DFT results

Formula  System  Functional  Remark  Isotropic ²⁷Al hyperfine coupling a [MHz]  Axial ²⁷Al hyperfine coupling b (A∥ = a + 2b) [MHz]
2H-AlN  substitutional Be on the Al site neighboring substitutional Ti on the Al site (Be_Al–Ti_Al), charge -1, spin 1/2, about Cs symmetry, nucleus: Al with 4 N at 1.87 to 1.92 Å, 3.26 Å from the atom with the most spin, mean of 2 alike  DD-PBE0 on HSE06 geometries  the isotropic part lacks core polarization  11.0  0.97